Computed values

Calculations on VAs3O9 (Cc) with r²SCAN+U yield a spontaneous polarisation of 0.4 μC/cm² and a switching barrier upper bound of 12.5 meV/atom.

With r²SCAN+U, we obtain for bismuth iron titanium oxide (Bi2FeTiO6) (P1) a spontaneous polarisation of 107 μC/cm² and a switching barrier upper bound of 60.9 meV/atom.

Calculations on magnesium manganese tin oxide (Mg2MnSnO6) (R3) with r²SCAN+U yield a spontaneous polarisation of 70.9 μC/cm², a switching barrier upper bound of 89.8 meV/atom, a polar well depth upper bound of 38.8 meV/atom, an ideal switching field upper bound of 58.6 MV/cm and a non-polar reference's energy above the crystal of 38.8 meV/atom.

With r²SCAN+rVV10, we obtain for zirconium tetrachloride (Pca21) a spontaneous polarisation of 0.0 μC/cm², a switching barrier upper bound of 3.0 meV/atom, a polar well depth upper bound of 3.0 meV/atom and a non-polar reference's energy above the crystal of 3.0 meV/atom.

Calculations on Sr2FeScO5 (Cmc21) with r²SCAN+U yield a spontaneous polarisation of 43.4 μC/cm², a switching barrier upper bound of 91.9 meV/atom, a polar well depth upper bound of 91.9 meV/atom, an ideal switching field upper bound of 42.3 MV/cm and a non-polar reference's energy above the crystal of 91.9 meV/atom.

With r2SCAN meta-GGA, we obtain for Sr2LaCu2GaO7 (Ima2) a spontaneous polarisation of 23.4 μC/cm², a switching barrier upper bound of 45.8 meV/atom, a polar well depth upper bound of 45.8 meV/atom, an ideal switching field upper bound of 36.3 MV/cm and a non-polar reference's energy above the crystal of 45.8 meV/atom.

With r2SCAN meta-GGA, we obtain for strontium tantalum oxide (Sr6Ta2O11) (P1) a spontaneous polarisation of 9.0 μC/cm², a switching barrier upper bound of 37.2 meV/atom, a polar well depth upper bound of -2.5 meV/atom, an ideal switching field upper bound of 165 MV/cm and a non-polar reference's energy above the crystal of -2.5 meV/atom.

Calculations on barium zirconium titanium oxide (Ba4Zr3TiO12) (I4mm) with r2SCAN meta-GGA yield a spontaneous polarisation of 9.3 μC/cm², a switching barrier upper bound of 0.1 meV/atom, a polar well depth upper bound of 0.1 meV/atom and a non-polar reference's energy above the crystal of 0.1 meV/atom.

With r2SCAN meta-GGA, we obtain for Mg2ScSbO6 (R3) a spontaneous polarisation of 72.8 μC/cm², a switching barrier upper bound of 88.8 meV/atom, a polar well depth upper bound of 44.4 meV/atom, an ideal switching field upper bound of 62.1 MV/cm and a non-polar reference's energy above the crystal of 44.4 meV/atom.

Calculations on Nb(O2)F5 (Imm2) with r²SCAN+rVV10 yield a spontaneous polarisation of 19.9 μC/cm², a switching barrier upper bound of 8.9 meV/atom, a polar well depth upper bound of 8.9 meV/atom, an ideal switching field upper bound of 7.4 MV/cm and a non-polar reference's energy above the crystal of 8.9 meV/atom.

Calculations on KGdGeS4 (P21) with r²SCAN+rVV10 yield a spontaneous polarisation of 10.8 μC/cm², a switching barrier upper bound of 9.7 meV/atom, a polar well depth upper bound of 9.7 meV/atom, an ideal switching field upper bound of 8.9 MV/cm and a non-polar reference's energy above the crystal of 9.7 meV/atom.

Calculations on strontium tin sulfide (Sr4SnS5) (I4) with r²SCAN+rVV10 yield a spontaneous polarisation of 11.2 μC/cm², a switching barrier upper bound of 6.7 meV/atom, a polar well depth upper bound of 6.7 meV/atom, an ideal switching field upper bound of 5.9 MV/cm and a non-polar reference's energy above the crystal of 6.7 meV/atom.